Task: estimate the PBEsol+DMFT result for a Mn-on-vanadium substitution in rhombohedral Ta2VFe3 (R-3m, rhombohedral) (sublattice concentration 1/4).
Answer: largest screened d-shell local moment in the paramagnetic phase 0.898 μ_B and largest equal-time local magnetic moment of any d shell 2.262 μ_B

Q: What does PBEsol+DMFT give for orthorhombic V2Ni3 (Cmcm, orthorhombic)?
A: The largest screened d-shell local moment in the paramagnetic phase is 0.604 μ_B, the largest equal-time local magnetic moment of any d shell is 1.994 μ_B and the ratio of the quasiparticle effective mass to the band mass is 1.645.

Q: What does PBEsol+DMFT give for tetragonal MnAgIn2Se4 (I-42m, tetragonal)?
A: The largest screened d-shell local moment in the paramagnetic phase is 4.368 μ_B and the largest equal-time local magnetic moment of any d shell is 4.419 μ_B.

Q: What does PBEsol+DMFT give for tetragonal Ru2Co2PtAl5 (P4mm, tetragonal)?
A: The largest screened d-shell local moment in the paramagnetic phase is 0.224 μ_B and the largest equal-time local magnetic moment of any d shell is 1.367 μ_B.

Q: What does PBEsol+DMFT give for hexagonal Ti6CuTe2 (P-62m, hexagonal)?
A: The largest screened d-shell local moment in the paramagnetic phase is 0.162 μ_B, the largest equal-time local magnetic moment of any d shell is 1.685 μ_B and the ratio of the quasiparticle effective mass to the band mass is 1.242.

Task: estimate the PBEsol+DMFT result for Li substituting for Si in Co2FeSi (Fm-3m) (1 in 8).
Answer: largest screened d-shell local moment in the paramagnetic phase 2.535 μ_B and largest equal-time local magnetic moment of any d shell 2.742 μ_B

Q: What does PBEsol+DMFT give for orthorhombic Ca2MgCoS4 (Pmm2, orthorhombic)?
A: The largest screened d-shell local moment in the paramagnetic phase is 2.749 μ_B and the largest equal-time local magnetic moment of any d shell is 2.801 μ_B.

Task: estimate the PBEsol+DMFT result for tetragonal Ti2WMn3 (P4/mmm, tetragonal).
Answer: largest screened d-shell local moment in the paramagnetic phase 0.499 μ_B and largest equal-time local magnetic moment of any d shell 1.967 μ_B

Q: What does PBEsol+DMFT give for AlB2-type NbB2 (P6/mmm)?
A: The largest screened d-shell local moment in the paramagnetic phase is 0.032 μ_B and the largest equal-time local magnetic moment of any d shell is 1.677 μ_B.

Task: estimate the PBEsol+DMFT result for B substituting for N in Ni3ZnN (Pm-3m) (1 in 8).
Answer: largest screened d-shell local moment in the paramagnetic phase 0.089 μ_B and largest equal-time local magnetic moment of any d shell 1.019 μ_B

Q: What does PBEsol+DMFT give for the (110) surface of FeF2 (C2/m) (3.7 Å film) (remark: not the ground state)?
A: The largest screened d-shell local moment in the paramagnetic phase is 3.920 μ_B and the largest equal-time local magnetic moment of any d shell is 3.943 μ_B.

Task: estimate the PBEsol+DMFT result for the (110) surface of FeAlO4 (I41md) (8.7 Å film) (remark: not the ground state).
Answer: largest screened d-shell local moment in the paramagnetic phase 2.872 μ_B and largest equal-time local magnetic moment of any d shell 3.130 μ_B

Q: What does PBEsol+DMFT give for the (001) surface plane of tetragonal Nb2W (I4/mmm, tetragonal) (9.7 Å thick film)?
A: The largest screened d-shell local moment in the paramagnetic phase is 0.267 μ_B, the largest equal-time local magnetic moment of any d shell is 1.792 μ_B and the ratio of the quasiparticle effective mass to the band mass is 1.131.

Q: What does PBEsol+DMFT give for cubic K2MnH6 (Fm-3m, cubic)?
A: The largest screened d-shell local moment in the paramagnetic phase is 3.265 μ_B and the largest equal-time local magnetic moment of any d shell is 3.422 μ_B.

Q: What does PBEsol+DMFT give for a Ru-on-Ge substitution in rhombohedral GeAs2Te4 (R-3m, rhombohedral) (sublattice concentration 1/4)?
A: The largest screened d-shell local moment in the paramagnetic phase is 0.018 μ_B and the largest equal-time local magnetic moment of any d shell is 1.246 μ_B.

Task: estimate the PBEsol+DMFT result for a two-dimensional structure of trigonal CoRe2O8 (P-3m1, trigonal) (number of layers: 1).
Answer: largest screened d-shell local moment in the paramagnetic phase 2.786 μ_B and largest equal-time local magnetic moment of any d shell 2.838 μ_B

Task: estimate the PBEsol+DMFT result for tetragonal ScHfCoZn (P4mm, tetragonal).
Answer: largest screened d-shell local moment in the paramagnetic phase 0.346 μ_B and largest equal-time local magnetic moment of any d shell 1.449 μ_B

Task: estimate the PBEsol+DMFT result for a two-dimensional structure of tetragonal VSiTe (P4/nmm, tetragonal) (number of layers: 1).
Answer: largest screened d-shell local moment in the paramagnetic phase 0.299 μ_B, largest equal-time local magnetic moment of any d shell 1.896 μ_B and ratio of the quasiparticle effective mass to the band mass 1.313

Task: estimate the PBEsol+DMFT result for the neutral Mn vacancy (13-fold site) in hexagonal Mn6BGe2 (P-62m, hexagonal) (27-atom supercell).
Answer: largest screened d-shell local moment in the paramagnetic phase 2.967 μ_B and largest equal-time local magnetic moment of any d shell 3.267 μ_B

Q: What does PBEsol+DMFT give for the (110) surface plane of cubic TaWCr2 (Fm-3m, cubic) (4.3 Å thick film)?
A: The largest screened d-shell local moment in the paramagnetic phase is 0.500 μ_B, the largest equal-time local magnetic moment of any d shell is 2.061 μ_B and the ratio of the quasiparticle effective mass to the band mass is 1.355.

Task: estimate the PBEsol+DMFT result for the (11-20) surface of Co2AgCu (R-3m) (6.5 Å film).
Answer: largest screened d-shell local moment in the paramagnetic phase 1.644 μ_B, largest equal-time local magnetic moment of any d shell 1.869 μ_B and ratio of the quasiparticle effective mass to the band mass 5.752

Q: What does PBEsol+DMFT give for Hg substituting for Ga in Fe5Ga2Si (I4/mmm) (12.5% Hg)?
A: The largest screened d-shell local moment in the paramagnetic phase is 2.127 μ_B and the largest equal-time local magnetic moment of any d shell is 2.465 μ_B.

Q: What does PBEsol+DMFT give for a neutral Ta-on-V antisite in VHfTaC3 (P3m1) (24-atom cell)?
A: The largest screened d-shell local moment in the paramagnetic phase is 0.201 μ_B and the largest equal-time local magnetic moment of any d shell is 1.766 μ_B.

Q: What does PBEsol+DMFT give for the (100) surface plane of tetragonal LaNiAgSi2 (P4/nmm, tetragonal) (4.2 Å thick film)?
A: The largest screened d-shell local moment in the paramagnetic phase is 0.017 μ_B, the largest equal-time local magnetic moment of any d shell is 1.007 μ_B and the ratio of the quasiparticle effective mass to the band mass is 1.046.

Q: What does PBEsol+DMFT give for the (010) surface plane of orthorhombic Sc3Mn2PdGe3 (Amm2, orthorhombic) (22.5 Å thick film) (remark: not the ground state)?
A: The largest screened d-shell local moment in the paramagnetic phase is 3.422 μ_B and the largest equal-time local magnetic moment of any d shell is 3.591 μ_B.

Q: What does PBEsol+DMFT give for the (010) surface plane of orthorhombic CrIr2Rh (Ama2, orthorhombic) (9.3 Å thick film)?
A: The largest screened d-shell local moment in the paramagnetic phase is 2.312 μ_B and the largest equal-time local magnetic moment of any d shell is 2.983 μ_B.

Q: What does PBEsol+DMFT give for monoclinic V3Se4 (C2/m, monoclinic) (remark: not the ground state)?
A: The largest screened d-shell local moment in the paramagnetic phase is 2.155 μ_B and the largest equal-time local magnetic moment of any d shell is 2.578 μ_B.

Q: What does PBEsol+DMFT give for orthorhombic Fe2Ni3Al3 (Amm2, orthorhombic)?
A: The largest screened d-shell local moment in the paramagnetic phase is 2.278 μ_B and the largest equal-time local magnetic moment of any d shell is 2.562 μ_B.

Task: estimate the PBEsol+DMFT result for LaNiO3 (R-3c).
Answer: largest screened d-shell local moment in the paramagnetic phase 0.543 μ_B and largest equal-time local magnetic moment of any d shell 1.344 μ_B

Q: What does PBEsol+DMFT give for a Ni-on-Fe substitution in tetragonal LaCrFeP2 (I-4m2, tetragonal) (sublattice concentration 1/5)?
A: The largest screened d-shell local moment in the paramagnetic phase is 1.564 μ_B and the largest equal-time local magnetic moment of any d shell is 2.457 μ_B.

Task: estimate the PBEsol+DMFT result for neutral antisite Pd on the Fe sublattice (site 1 of 4) in cubic Fe15Pd (Pm-3m, cubic) (32-atom supercell).
Answer: largest screened d-shell local moment in the paramagnetic phase 2.254 μ_B and largest equal-time local magnetic moment of any d shell 2.593 μ_B

Task: estimate the PBEsol+DMFT result for the neutral Pd vacancy in hexagonal Ba2PdCuP2 (P-6m2, hexagonal) (24-atom supercell).
Answer: largest screened d-shell local moment in the paramagnetic phase 0.023 μ_B and largest equal-time local magnetic moment of any d shell 0.664 μ_B